SnSi2O6 (space group C222), +1.2% biaxial strain in the (001) plane by DFT-r2SCAN => mean electron effective mass 0.62 electron masses
C4H8N2O2Se (space group P-1, #2) by HISS (remark: doubtful) => mean electron effective mass 2.95 electron masses
KTlO (space group C2/m), -1.2% uniaxial strain along [010] by DFT-PBEsol => mean electron effective mass 0.38 electron masses
MgBeSi2As4 (space group I-4), -1% biaxial strain in the (001) plane by DFT (LDA) (remark: doubtful) => mean electron effective mass 0.39 electron masses
Ga4Al3As7 (space group R3, #146) by DFT-PBEsol => mean electron effective mass 0.07 electron masses
hafnium germanate (space group Cmmm, #65) by DFT-PBEsol => mean electron effective mass 0.34 electron masses
C7H7NO2S4 (space group P2_1/c, #14), P = 3 GPa by PBEsol+D3(BJ) (remark: doubtful) => mean electron effective mass 3.09 electron masses
C10H18Br2N4Te2Sn (space group P-1, #2) by r²SCAN+D3(BJ) (remark: doubtful) => mean electron effective mass 1.66 electron masses
HfZrPt2AlBi (space group I-4), -1% uniaxial strain along [001] by DFT-PBEsol => mean electron effective mass 0.68 electron masses
Sn8TeSe7 (space group Cm) by rev-vdW-DF2 (remark: doubtful) => mean electron effective mass 0.17 electron masses
C2I4O2Pt2 (space group C2/c) by DFT-r2SCAN (remark: doubtful) => mean electron effective mass 1.95 electron masses
Ag2MgSiO4 (space group I-4, #82) by DFT-HSE06 => mean electron effective mass 0.40 electron masses
CdZnSnO4 (space group Pmma) by optB88-vdW => mean electron effective mass 0.15 electron masses
Al4PAsBiSb (space group Pm, #6) by DFT-PBEsol (remark: doubtful: the gap is so narrow that the bands may be inverted) => mean electron effective mass 0.10 electron masses
BaMg2Si2O7 (space group C2/c, #15), -2% uniaxial strain parallel to [100] by DFT-r2SCAN => mean electron effective mass 0.43 electron masses
cesium orthovanadate (space group Imm2, #44) by LAK => mean electron effective mass 0.69 electron masses